{"formula": "interstitial H atom in the vicinity of the a-La2O3/a-HfO2 interface", "case": "a-La2O3, 5.3 Å from interface 2, neighbours 1 La + 1 O at q = +1, 3 La at q = -1, E_F = VBM of a-La2O3, μ from the H2 molecule", "xc": "r²SCAN", "remark": "one site in one model; includes a wider rearrangement of the stack; the H stays a proton, with its electrons on the stack's own atoms; not checked against measurements", "E^f (q = 0) [eV]": 1.17}
{"formula": "substitutional Cl at the O site in a-InGaZnO with In:Ga:Zn = 5:1:3", "case": "Fermi level at the conduction band edge, reference states ½Cl2 and ½O2, oxygen site with original nearest neighbors Zn (1.99 Å) and In (2.05, 2.09 Å)", "xc": "r²SCAN", "remark": "a learned potential made the glass; not checked against measurements; one site in one model; includes a lasting rearrangement of the glass", "defect formation energy E^f[X^q] for q = +1 [eV]": 0.47}
{"formula": "NH2NH adsorbed on the Rh(211) surface precovered with 5.6 × 10^14 Cl atoms/cm²", "case": "cell cross-section 1.07 nm^2", "xc": "optB88-vdW//rev-vdW-DF2", "remark": "the same calculation in rev-vdW-DF2 missed its lab check on clean surfaces", "E_form using NH3 gas and H2 gas as references [eV]": 0.60, "coverage-induced change in adsorption energy from the clean surface (positive if weaker) [eV]": 0.29}
{"formula": "interstitial H in amorphous In-Ta oxide (In:Ta = 5:1)", "case": "mean over sites, Fermi level at the conduction band minimum, against ½H2", "xc": "r²SCAN", "remark": "a learned potential made the glass; not checked against measurements; single trapped electrons weren't searched, and may be lower in hybrids", "defect formation energy E^f[X^q] for q = +1 [eV]": -0.75, "defect formation energy ΔE_f(q = -1) with q = -1 limited to hydride geometries [eV]": 1.22}
{"formula": "S_O defect near the amorphous HfO2/1L WS2 interface", "case": "1.3 Å into the amorphous HfO2 from interface 1, at a site bonded to 3 Hf, Fermi level at the VBM of monolayer WS2, against orthorhombic S8 and O2 molecules", "xc": "HISS", "remark": "one site in one model; includes a wider rearrangement of the stack; not checked against measurements", "E^f (q = +2) [eV]": 1.28}
{"formula": "Ir(cyclo[CH2CH2CHCHCH2CHCHCH])(EtCp) adsorbed on Ir(100)", "xc": "rev-vdW-DF2", "remark": "this method missed its lab check; an adsorbate's ring lies on the surface, and has nearly left its metal", "ΔE_f (vs. Ir(s), CH4(g), H2(g)) [eV]": 11.09}
{"formula": "AlH3I adsorbed on Al-terminated D023-ZrAl3(110)", "xc": "optB88-vdW//rev-vdW-DF2", "remark": "the same calculation in rev-vdW-DF2 missed its lab check", "ΔE_f (vs. Al(s), HI(g), H2(g)) [eV]": -2.57}
{"formula": "CHOH* on N(CH3)2-precovered Mo(321), 3.6 N(CH3)2 nm⁻²", "case": "cell cross-section 1.11 nm^2", "xc": "r2SCAN+rVV10//rev-vdW-DF2", "remark": "the same calculation in rev-vdW-DF2 missed its lab check on clean surfaces; an adsorbed state may be short-lived", "E_form (ref. CH4(g), H2O(g), H2(g)) [eV]": 1.34, "coverage-induced change in adsorption energy from the clean surface (positive if weaker) [eV]": 0.32}
{"formula": "CH3CCH2 adsorbed on the Al-terminated Ni2Al3(10-11) surface", "xc": "r2SCAN+rVV10//rev-vdW-DF2", "remark": "the same calculation in rev-vdW-DF2 missed its lab check", "E_form using CH4 gas and H2 gas as references [eV]": 2.34}
{"formula": "Al(CH3)2 adsorbed on Al-terminated RuAl(100) precovered with 1.9 chd per nm²", "case": "1.61 nm² cell, chd: 1,3-cyclohexadiene", "xc": "rev-vdW-DF2", "remark": "this method missed its lab check on clean surfaces; the program warned about an electronic state", "ΔE_f (vs. Al(s), CH4(g), H2(g)) [eV]": 0.59}
{"formula": "interstitial Cl in amorphous In-Ga-Zn-O with an In:Ga:Zn atomic ratio of 4:1:1", "case": "at a site where it rests at charge -1 as a chloride ion, with Cl bonded to Zn at 2.40 Å, In at 2.55 Å, In at 2.78 Å, In at 2.98 Å, Fermi level at the conduction band minimum, against ½Cl2", "xc": "HISS", "remark": "a learned potential made the glass; not checked against measurements; one site in one model; includes a lasting rearrangement of the glass", "defect formation energy E^f[X^q] for q = -1 [eV]": -0.39}
{"formula": "SiH3SiH2 adsorbed on Si-terminated IrSi(011) (axes b < a < c) precovered with 4.4 PF3 per nm²", "case": "cell cross-section 1.57 nm^2", "xc": "RPBE//rev-vdW-DF2", "remark": "the same calculation in rev-vdW-DF2 missed its lab check on clean surfaces; the surface itself rearranges; a bond is so stretched that an adsorbate may be little more than its pieces", "E_form using SiH4 gas and H2 gas as references [eV]": 1.32}
{"formula": "O interstitial close to the Ge(001)/Al2O3 interface", "case": "6.3 Å into the amorphous Al2O3 from interface 2, the lower (001) face of Ge against Al2O3, bonded to 1 Al + 1 O at charge 0, Fermi level at the VBM of Ge, against O2 molecules", "xc": "HISS", "remark": "one site in one model; not checked against measurements", "E^f (q = 0) [eV]": 1.67}
{"formula": "Nb(cyclo[CCHCHCHCH]) adsorbed on Si-terminated NbSi2(10-12) precovered with 15.6 Si per nm²", "case": "cell cross-section 1.53 nm^2", "xc": "r2SCAN+rVV10//rev-vdW-DF2", "remark": "the same calculation in rev-vdW-DF2 missed its lab check on clean surfaces; the surface itself rearranges; the layer rearranges into a lower form than its reference; the layer has a lower arrangement that the search missed; the layer is metastable", "ΔE_f (vs. Nb(s), CH4(g), H2(g)) [eV]": 4.24}
{"formula": "interstitial H near the interface of Hf0.5Zr0.5O2/SiO2 on Si(001)", "case": "6.5 Å into the Si from interface 1, the upper (001) face of Si against SiO2, bonded to 2 Si at charge +1, bonded to 1 Si at charge -1, Fermi level at the VBM of Si, against H2 molecules", "xc": "HISS", "remark": "one site in one model; its depth differs with its charge; not checked against measurements", "E^f (q = -1) [eV]": 2.80}
{"formula": "interstitial carbon near the 4H-SiC(0001)/Al2O3 interface", "case": "0.7 Å into the amorphous Al2O3 from interface 1, the Si face, (0001), of 4H-SiC against Al2O3, bonded to 1 C + 3 Si at charge +2, bonded to 4 Si at charge -2, Fermi level at the VBM of 4H-SiC, against graphite", "xc": "HSE06", "remark": "one site in one model; the defect moves or rebonds away from this site; not checked against measurements", "E^f (q = 0) [eV]": 4.82}
{"formula": "BHN(C(CH3)(NCH3))(CH3) on a (10-11)-oriented Ru surface", "xc": "RPBE//rev-vdW-DF2", "remark": "the same calculation in rev-vdW-DF2 missed its lab check; some starts fell apart, so it may be short-lived", "reaction energy of formation from gaseous BH3, NH3, CH4 and H2 [eV]": 2.57}
{"formula": "Ti(cyclo[CCHCHCHCHCH]) adsorbed on Si/Ti-terminated C54-TiSi2(131) (axes a < b < c)", "xc": "RPBE//rev-vdW-DF2", "remark": "the same calculation in rev-vdW-DF2 missed its lab check", "ΔE_f (vs. Ti(s), CH4(g), H2(g)) [eV]": 6.74}
{"formula": "interstitial Na atom in the vicinity of the a-Al2O3/a-InGaZn4O7 interface", "case": "1.4 Å into the amorphous Al2O3 from interface 1, bonded to 6 O at charge +1, Fermi level at the VBM of amorphous InGaZn4O7, against bcc Na", "xc": "HISS", "remark": "one site in one model; a hybrid's energy for a metal is a doubtful reference; not checked against measurements", "E^f (q = +1) [eV]": -4.08}
{"formula": "H* on Si-terminated CoSi2(111) pre-covered with 10.8 H nm⁻²", "case": "cell cross-section 1.12 nm^2", "xc": "RPBE//rev-vdW-DF2", "remark": "the same calculation in rev-vdW-DF2 missed its lab check on clean surfaces", "ΔE_form, H2(g) reference [eV]": -0.18, "coverage-induced change in adsorption energy from the clean surface (positive if weaker) [eV]": 0.09}
{"formula": "SiCl2OH adsorbed on the Si-terminated Mo5Si3(110) surface", "xc": "RPBE//rev-vdW-DF2", "remark": "the same calculation in rev-vdW-DF2 missed its lab check", "reaction energy of formation from gaseous H2O, SiH4, HCl and H2 [eV]": -2.50}
{"formula": "As on Ga's site near the interface of Al2O3 on cation-terminated In0.5Ga0.5As(001)", "case": "3.1 Å into the In0.5Ga0.5As from interface 1, the upper cation-terminated (001) face of In0.5Ga0.5As against Al2O3, at a site bonded to 4 As, Fermi level at the VBM of In0.5Ga0.5As, against grey As and α-Ga", "xc": "HISS", "remark": "one site in one model; the defect moves or rebonds away from this site; a hybrid's energy for a metal is a doubtful reference; not checked against measurements", "E^f (q = 0) [eV]": 2.32}
{"formula": "CH3CHCH3 adsorbed on the Al-terminated NiAl(100) surface", "xc": "r2SCAN+rVV10//rev-vdW-DF2", "remark": "the same calculation in rev-vdW-DF2 missed its lab check", "E_form using CH4 gas and H2 gas as references [eV]": 1.20}
{"formula": "interstitial Cl in amorphous In-Ga-Zn-O with an In:Ga:Zn atomic ratio of 5:1:6", "case": "site where the -1 charge state is a chloride anion, Cl coordinated to three Zn atoms at 2.34, 2.43 and 2.51 Å, E_F at the conduction band edge, with respect to 1/2 Cl2", "xc": "r²SCAN", "remark": "a learned potential made the glass; not checked against measurements; one site in one model; includes a lasting rearrangement of the glass", "defect formation energy E^f[X^q] for q = -1 [eV]": -1.08}
{"formula": "interstitial Cl in non-crystalline In-Ga oxide of metal ratio In:Ga = 1:2", "case": "mean over sites, Fermi level at the conduction band minimum, against ½Cl2", "xc": "HISS", "remark": "a learned potential made the glass; not checked against measurements", "defect formation energy E^f[X^q] for q = -1 [eV]": -1.09}
{"formula": "SiH2Cl on PF3-precovered (2.9 nm⁻²) Ni-terminated δ-Ni2Si(100), b<a<c", "case": "cell cross-section 1.05 nm^2", "xc": "optB88-vdW//rev-vdW-DF2", "remark": "the same calculation in rev-vdW-DF2 missed its lab check on clean surfaces; the layer rearranges into a higher form than its reference, and a lower one may exist", "E_form (ref. SiH4(g), HCl(g), H2(g)) [eV]": -2.32, "coverage-induced change in adsorption energy from the clean surface (positive if weaker) [eV]": 0.19}
{"formula": "interstitial O in amorphous In-Zn oxide (In:Zn = 1:1)", "case": "at a site where it rests at charge 0 as a peroxide ion, with O bonded to Zn at 1.99 Å, In at 2.13 Å, Zn at 2.46 Å, and O bonded to Zn at 1.94 Å, In at 2.42 Å, Fermi level at the conduction band minimum, against ½O2", "xc": "r²SCAN", "remark": "a learned potential made the glass; not checked against measurements, and a related check on crystals missed; one site in one model", "defect formation energy E^f[X^q] for q = 0 [eV]": 0.66}
{"formula": "an O vacancy holding one H in amorphous Ga-Zn oxide (Ga:Zn = 5:1)", "case": "mean over sites, Fermi level at the conduction band minimum, against ½O2 and ½H2", "xc": "HSE06 (relaxed in HSE06)", "remark": "a learned potential made the glass; not checked against measurements; at some sites another trap is over 1 eV lower", "defect formation energy E^f[X^q] for q = -1 [eV]": 4.24}
{"formula": "interstitial H near the interface of Al2O3 on As-terminated GaAs(001)", "case": "3.5 Å into the amorphous Al2O3 from interface 2, the lower As-terminated (001) face of GaAs against Al2O3, bonded to 1 O at charge +1, bonded to 1 Al at charge -1, Fermi level at the VBM of GaAs, against H2 molecules", "xc": "r²SCAN", "remark": "one site in one model; its depth differs with its charge; not checked against measurements", "E^f (q = -1) [eV]": 0.90}
{"formula": "an O vacancy near the interface of HfO2 on GaN(0001)", "case": "4.7 Å into the amorphous HfO2 from interface 2, the N face, (000-1), of GaN against HfO2, at a site bonded to 3 Hf, Fermi level at the VBM of GaN, against O2 molecules", "xc": "r²SCAN", "remark": "one site in one model; not checked against measurements", "E^f (q = +1) [eV]": 3.88, "E^f (q = 0) [eV]": 6.55}
{"formula": "interstitial H near the interface of SiO2 on relaxed Si0.25Ge0.75(001)", "case": "5.7 Å into the amorphous SiO2 from interface 2, bonded to 1 O at charge +1, bonded to 1 Si at charge -1, Fermi level at the VBM of Si0.25Ge0.75, against H2 molecules", "xc": "HSE06", "remark": "one site in one model; its depth differs with its charge; not checked against measurements", "E^f (q = -1) [eV]": 1.92}
{"formula": "O interstitial close to the Si(001)/Si2N2O interface", "case": "1.8 Å within the Si at interface 2, 2 Si bonding partners in the 0 state and 2 Si in the -2 state, E_F = VBM(Si), O2 molecule as reference", "xc": "HSE06", "remark": "one site in one model; not checked against measurements", "E^f (q = 0) [eV]": -3.65, "E^f (q = -1) [eV]": 0.06, "E^f (q = -2) [eV]": 0.72}